First-principles data

Ag3NbSe4 (space group P-43m) / rMS-RPBEl / directional harmonic mean hole mass ⟨1/m_h*⟩⁻¹ 0.667 m_e
Au₃AlGa₂Se₆ (space group #12) / rMS-RPBEl / directional harmonic mean hole mass ⟨1/m_h*⟩⁻¹ 0.562 m_e